Au_2/AlN(10-10) (clean surface), lowest flat-lying form | r²SCAN+rVV10 | shortest Au-Au distance within the cluster 2.56 Å | shortest distance to a surface N atom 2.14 Å | net Bader charge on the cluster -0.54 e | net Hirshfeld spin moment on the cluster 0.0 μB | adhesion energy against the free cluster frozen in this shape (positive if bound) 3.66 eV